Computed values

Within the Boltzmann equation for a metal (r²SCAN, scaled by Ziman's formula, with PBEsol's spin-orbit correction), Li3Ir2In3 in R3m is found to have a phonon-limited resistivity at 77 K from the Ziman formula (r2SCAN, including any spin-orbit correction) of 2.99 uOhm cm.

Hf4MoIr3 in Im-3m (spin-orbit: if heavy) was studied in the Boltzmann equation for a metal (r²SCAN, scaled by Ziman's formula, with PBEsol's spin-orbit correction), where its phonon-limited resistivity at 77 K from the Ziman formula (r2SCAN, including any spin-orbit correction) equals 3.05 uOhm cm.

Within the Boltzmann equation for a metal (r²SCAN, scaled by Ziman's formula, with PBEsol's spin-orbit correction), Ca4Pd5PtP6 in Immm is found to have a phonon-limited resistivity at 77 K from the Ziman formula (r2SCAN, including any spin-orbit correction) of 10.02 uOhm cm.

Within the Boltzmann equation for a metal (r²SCAN, scaled by Ziman's formula, with PBEsol's spin-orbit correction), Zr2Sb in I4/mmm is found to have a phonon-limited resistivity at 77 K from the Ziman formula (r2SCAN, including any spin-orbit correction) of 6.34 uOhm cm.

ScW2 in Fd-3m (spin-orbit: if heavy) was studied in the Boltzmann equation for a metal (r²SCAN, scaled by Ziman's formula, with PBEsol's spin-orbit correction), where its phonon-limited resistivity at 77 K from the Ziman formula (r2SCAN, including any spin-orbit correction) equals 3.36 uOhm cm.

Sc5Re2C7 in Cmmm was studied in the Boltzmann equation for a metal (r²SCAN, scaled by Ziman's formula, with PBEsol's spin-orbit correction), where its phonon-limited resistivity at 77 K from the Ziman formula (r2SCAN, including any spin-orbit correction) equals 2.07 uOhm cm.

BaPtGe in P2_13 was studied in the Boltzmann equation for a metal (r²SCAN, scaled by Ziman's formula, with PBEsol's spin-orbit correction), where its phonon-limited resistivity at 77 K from the Ziman formula (r2SCAN, including any spin-orbit correction) equals 7.73 uOhm cm.

Within the Boltzmann equation for a metal (r²SCAN, scaled by Ziman's formula, with PBEsol's spin-orbit correction), HfZrTi2P2 in I4mm is found to have a phonon-limited resistivity at 77 K from the Ziman formula (r2SCAN, including any spin-orbit correction) of 1.87 uOhm cm.

Hf2CoIn in C2/m was studied in the Boltzmann equation for a metal (r²SCAN, scaled by Ziman's formula, with PBEsol's spin-orbit correction), where its phonon-limited resistivity at 77 K from the Ziman formula (r2SCAN, including any spin-orbit correction) equals 15.96 uOhm cm.

Within the Boltzmann equation for a metal (r²SCAN, scaled by Ziman's formula, with PBEsol's spin-orbit correction), K2Pd2Sn in Immm (spin-orbit: if heavy) is found to have a phonon-limited resistivity at 77 K from the Ziman formula (r2SCAN, including any spin-orbit correction) of 6.47 uOhm cm.

Within the Boltzmann equation for a metal (r²SCAN, scaled by Ziman's formula, with PBEsol's spin-orbit correction), HfNbCu in P4/nmm is found to have a phonon-limited resistivity at 77 K from the Ziman formula (r2SCAN, including any spin-orbit correction) of 4.53 uOhm cm.

ScHfN2 in R-3m was studied in the Boltzmann equation for a metal (r²SCAN, scaled by Ziman's formula, with PBEsol's spin-orbit correction), where its phonon-limited resistivity at 77 K from the Ziman formula (r2SCAN, including any spin-orbit correction) equals 0.76 uOhm cm.

Within the Boltzmann equation for a metal (r²SCAN, scaled by Ziman's formula, with PBEsol's spin-orbit correction), TaZnGa2 in P4/mmm (spin-orbit: if heavy) is found to have a phonon-limited resistivity at 77 K from the Ziman formula (r2SCAN, including any spin-orbit correction) of 5.19 uOhm cm.

HfTa2AlC2 in P6_3/mmc was studied in the Boltzmann equation for a metal (r²SCAN, scaled by Ziman's formula, with PBEsol's spin-orbit correction), where its phonon-limited resistivity at 77 K from the Ziman formula (r2SCAN, including any spin-orbit correction) equals 2.41 uOhm cm.

MgZn2-type YRe2 was studied in the Boltzmann equation for a metal (r²SCAN, scaled by Ziman's formula, with PBEsol's spin-orbit correction), where its phonon-limited resistivity at 77 K from the Ziman formula (r2SCAN, including any spin-orbit correction) equals 9.59 uOhm cm.

Ba3Sn5 in Cmcm was studied in the Boltzmann equation for a metal (r²SCAN, scaled by Ziman's formula, with PBEsol's spin-orbit correction), where its phonon-limited resistivity at 77 K from the Ziman formula (r2SCAN, including any spin-orbit correction) equals 31.75 uOhm cm.

Sc2HgN in Cmcm was studied in the Boltzmann equation for a metal (r²SCAN, scaled by Ziman's formula, with PBEsol's spin-orbit correction), where its phonon-limited resistivity at 77 K from the Ziman formula (r2SCAN, including any spin-orbit correction) equals 4.76 uOhm cm.

Within the Boltzmann equation for a metal (r²SCAN, scaled by Ziman's formula, with PBEsol's spin-orbit correction), Sc3PtAl3Ge2 in P-62m is found to have a phonon-limited resistivity at 77 K from the Ziman formula (r2SCAN, including any spin-orbit correction) of 8.06 uOhm cm.

Within the Boltzmann equation for a metal (r²SCAN, scaled by Ziman's formula, with PBEsol's spin-orbit correction), ScTe4 in P4/mcc is found to have a phonon-limited resistivity at 77 K from the Ziman formula (r2SCAN, including any spin-orbit correction) of 19.07 uOhm cm.

Within the Boltzmann equation for a metal (r²SCAN, scaled by Ziman's formula, with PBEsol's spin-orbit correction), LiSn2Te3 in Immm is found to have a phonon-limited resistivity at 77 K from the Ziman formula (r2SCAN, including any spin-orbit correction) of 17.88 uOhm cm.

ordered Ta0.2Nb0.8C in Immm was studied in the Boltzmann equation for a metal (r²SCAN, scaled by Ziman's formula, with PBEsol's spin-orbit correction), where its phonon-limited resistivity at 77 K from the Ziman formula (r2SCAN, including any spin-orbit correction) equals 3.27 uOhm cm.

Within the Boltzmann equation for a metal (r²SCAN, scaled by Ziman's formula, with PBEsol's spin-orbit correction), CaPtP in P-6m2 is found to have a phonon-limited resistivity at 77 K from the Ziman formula (r2SCAN, including any spin-orbit correction) of 4.00 uOhm cm.

BaPd3Sb in Imma was studied in the Boltzmann equation for a metal (r²SCAN, scaled by Ziman's formula, with PBEsol's spin-orbit correction), where its phonon-limited resistivity at 77 K from the Ziman formula (r2SCAN, including any spin-orbit correction) equals 7.86 uOhm cm.

ZrTaSi in Pnma was studied in the Boltzmann equation for a metal (r²SCAN, scaled by Ziman's formula, with PBEsol's spin-orbit correction), where its phonon-limited resistivity at 77 K from the Ziman formula (r2SCAN, including any spin-orbit correction) equals 4.23 uOhm cm.

Within the Boltzmann equation for a metal (r²SCAN, scaled by Ziman's formula, with PBEsol's spin-orbit correction), TaMoC in C2/m is found to have a phonon-limited resistivity at 77 K from the Ziman formula (r2SCAN, including any spin-orbit correction) of 2.07 uOhm cm.

Within the Boltzmann equation for a metal (r²SCAN, scaled by Ziman's formula, with PBEsol's spin-orbit correction), Rh3Sn2 in P-3m1 is found to have a phonon-limited resistivity at 77 K from the Ziman formula (r2SCAN, including any spin-orbit correction) of 1.39 uOhm cm.

Within the Boltzmann equation for a metal (r²SCAN, scaled by Ziman's formula, with PBEsol's spin-orbit correction), Hf2SnC MAX phase in P63/mmc is found to have a phonon-limited resistivity at 77 K from the Ziman formula (r2SCAN, including any spin-orbit correction) of 2.78 uOhm cm.

Sc3HfN4 in Cmmm was studied in the Boltzmann equation for a metal (r²SCAN, scaled by Ziman's formula, with PBEsol's spin-orbit correction), where its phonon-limited resistivity at 77 K from the Ziman formula (r2SCAN, including any spin-orbit correction) equals 0.43 uOhm cm.

Within the Boltzmann equation for a metal (r²SCAN, scaled by Ziman's formula, with PBEsol's spin-orbit correction), Sc4Bi3Te in Cmmm is found to have a phonon-limited resistivity at 77 K from the Ziman formula (r2SCAN, including any spin-orbit correction) of 4.15 uOhm cm.

Within the Boltzmann equation for a metal (r²SCAN, scaled by Ziman's formula, with PBEsol's spin-orbit correction), LaThN2 in R-3m is found to have a phonon-limited resistivity at 77 K from the Ziman formula (r2SCAN, including any spin-orbit correction) of 2.39 uOhm cm.

Ta2NbB2 in P4/mbm was studied in the Boltzmann equation for a metal (r²SCAN, scaled by Ziman's formula, with PBEsol's spin-orbit correction), where its phonon-limited resistivity at 77 K from the Ziman formula (r2SCAN, including any spin-orbit correction) equals 0.89 uOhm cm.

Ni4InSb in Cmcm was studied in the Boltzmann equation for a metal (r²SCAN, scaled by Ziman's formula, with PBEsol's spin-orbit correction), where its phonon-limited resistivity at 77 K from the Ziman formula (r2SCAN, including any spin-orbit correction) equals 3.92 uOhm cm.